Computed values

* rhombohedral CuSiAsTe (space group R3m): r2SCAN electronic DOS in a window of about ±0.2 eV centered on the Fermi energy 0.248 states/eV per atom, average vF 3.952 10⁵ m/s
* MnCo7 (space group Fm-3m): r2SCAN electronic DOS in a window of about ±0.2 eV centered on the Fermi energy 0.629 states/eV per atom, spin polarisation near the Fermi level -57.93 %, largest on-site spin moment 3.390 μ_B
* orthorhombic Hf3TaN4 (space group Pmm2): HSE06 electronic DOS in a window of about ±0.2 eV centered on the Fermi energy 0.271 states/eV per atom
* D019 MoCo3 (space group P6_3/mmc): HSE12s electronic DOS in a window of about ±0.2 eV centered on the Fermi energy 0.233 states/eV per atom, spin polarisation near the Fermi level -22.06 %, largest on-site spin moment 2.584 μ_B
* Fe5Ir (space group C2/m): PBEsol+SOC electronic DOS in a window of about ±0.2 eV centered on the Fermi energy 0.866 states/eV per atom, largest on-site spin moment 2.483 μ_B, largest magnitude of the atomic orbital moment μL 0.092 μ_B
* monoclinic ruthenium aluminide (space group P2/m): N12 electronic DOS in a window of about ±0.2 eV centered on the Fermi energy 0.543 states/eV per atom
* rhombohedral copper chromium diselenide (space group R3m): LDA electronic DOS in a window of about ±0.2 eV centered on the Fermi energy 0.206 states/eV per atom, average vF 1.914 10⁵ m/s, spin polarisation near the Fermi level 84.74 %, largest on-site spin moment 2.774 μ_B
* hexagonal Hf4AgN2S (space group P-6m2): HISS electronic DOS in a window of about ±0.2 eV centered on the Fermi energy 0.294 states/eV per atom